Relaxed structures from a DFT study of the etch step (*N)2(*NH)SiBr + HF(g) → (*N)2(*NH)SiF + HBr(g) (HF replacing Br) on β-Si3N4(0001) with 6.0 NH2 and 6.0 NH per nm²

They can include metastable forms, forms that only their symmetry keeps from distorting, and reference structures, such as a clean host or a free molecule. Many lattices were held, and may come from another functional. Learned potentials proposed many of the starting structures, and made any amorphous part.

A slab (1 Br, 1 F, 44 H, 68 N and 45 Si atoms), relaxed in r2SCAN+rVV10 with the first 60 atoms held:
159
Lattice="13.1581 0 0 -6.5791 11.3953 0 0 0 25" pbc="T T F"
H 10.907 0.976 6
H 6.859 1.361 6
H 1.971 1.461 6
H 4.328 4.775 6
H 0.28 5.159 6
H 8.55 5.26 6
H -2.251 8.573 6
H 6.859 8.958 6
H 1.971 9.058 6
H 4.546 1.866 6.36
H -0.657 2.727 6.36
H 9.269 3.005 6.359
H -2.033 5.664 6.36
H 5.922 6.525 6.36
H 2.689 6.803 6.359
H 4.546 9.463 6.36
H -0.657 10.323 6.36
H -3.89 10.602 6.359
N 8.772 0 7.197
Si 10.487 0.212 7.197
Si 7.731 1.379 7.197
Si 1.52 2.207 7.197
N -0.203 2.392 7.197
N 4.609 2.426 7.197
N 8.752 2.779 7.197
N 2.193 3.798 7.197
Si 3.908 4.011 7.197
Si 1.152 5.177 7.197
Si 8.099 6.006 7.197
N -1.97 6.225 7.197
N 6.376 6.191 7.197
N 2.173 6.577 7.197
N -4.386 7.597 7.197
Si -2.672 7.809 7.197
Si 7.731 8.975 7.197
Si 1.52 9.804 7.197
N -0.203 9.989 7.197
N 4.609 10.023 7.197
N -4.406 10.375 7.197
N 4.386 0 8.649
N 10.985 1.02 8.649
N 1.97 1.372 8.649
N 6.783 1.406 8.649
Si 5.059 1.591 8.649
Si -1.152 2.42 8.649
Si 9.251 3.586 8.649
N -2.193 3.799 8.649
N 4.406 4.818 8.649
N 0.203 5.205 8.649
N 8.549 5.171 8.649
Si -1.52 5.389 8.649
Si 5.427 6.218 8.649
Si 2.672 7.384 8.649
N 4.386 7.597 8.649
N -2.173 8.617 8.649
N 1.97 8.969 8.649
N 6.782 9.003 8.649
Si 5.059 9.188 8.649
Si -1.152 10.017 8.649
Si -3.908 11.183 8.649
N 8.774 -0.001 10.129
Si 10.494 0.198 10.102
Si 7.742 1.39 10.101
Si 1.507 2.211 10.097
N -0.218 2.383 10.097
N 4.617 2.415 10.095
N 8.762 2.791 10.093
N 2.19 3.798 10.123
Si 3.911 4.001 10.102
Si 1.156 5.19 10.101
Si 8.088 6.007 10.104
N -1.964 6.21 10.094
N 6.361 6.192 10.096
N 2.176 6.591 10.093
N -4.386 7.6 10.13
Si -2.663 7.797 10.103
Si 7.737 8.986 10.1
Si 1.505 9.805 10.101
N -0.218 9.989 10.093
N 4.617 10.008 10.094
N -4.404 10.394 10.092
Si -3.897 11.194 11.549
N 4.395 0.005 11.638
N 10.997 0.989 11.561
N 1.963 1.377 11.563
N 6.803 1.417 11.556
Si 5.086 1.59 11.552
Si -1.169 2.401 11.555
Si 9.247 3.604 11.554
N -2.19 3.793 11.645
N 4.4 4.806 11.554
N 0.211 5.219 11.552
N 8.543 5.18 11.554
Si -1.509 5.385 11.558
Si 5.412 6.206 11.554
Si 2.659 7.401 11.554
N 4.377 7.594 11.64
N -2.162 8.596 11.556
N 1.948 8.975 11.556
N 6.788 9.016 11.558
Si 5.066 9.177 11.553
Si -1.162 10.002 11.555
N -0.161 2.414 12.941
N 4.578 2.466 12.928
N 8.762 2.723 12.934
N -2.016 6.248 12.94
N 6.424 6.207 12.919
N 2.161 6.532 12.939
N -0.163 10.016 12.94
N 4.547 10.025 12.947
N -4.377 10.308 12.908
Si 10.477 0.219 13.027
Si 7.73 1.365 13.021
Si 1.524 2.251 12.979
Si 3.909 4.034 13.027
Si 1.135 5.171 13.017
Si 8.114 5.998 13.028
Si -2.68 7.822 13.024
Si 7.753 8.96 12.993
Si 1.529 9.805 13.021
N 2.197 3.81 13.136
N 8.771 7.592 13.167
N 2.192 11.392 13.181
H 9.514 2.689 13.623
H -0.502 3.085 13.633
H -2.435 5.624 13.633
H 2.916 6.487 13.624
H 4.049 9.396 13.585
H -3.675 10.33 13.645
H -0.517 10.677 13.632
H 4.366 1.852 13.708
H 5.998 6.584 13.761
H 5.968 9.666 14.288
N 10.926 1.114 14.429
N 6.737 1.309 14.436
N 0.15 5.057 14.423
N 8.661 5.181 14.442
N -2.25 8.714 14.437
N 2.103 8.975 14.42
H 8.362 4.218 14.527
N 4.285 4.905 14.455
N 6.802 9.102 14.482
H 11.908 1.291 14.592
H 6.176 2.123 14.647
H -0.526 5.783 14.61
H 1.799 8.023 14.571
H -1.269 8.902 14.592
H 5.216 5.157 14.753
Br 2.021 1.291 14.998
H 7.361 9.639 15.144
H 6.493 7.915 15.18
H 10.465 0.822 15.281
H 7.226 0.996 15.265
H 0.612 4.737 15.263
H 3.702 4.689 15.253
H 8.393 5.697 15.276
H -2.697 8.383 15.282
H 2.094 9.51 15.278
F 6.308 7.004 15.673
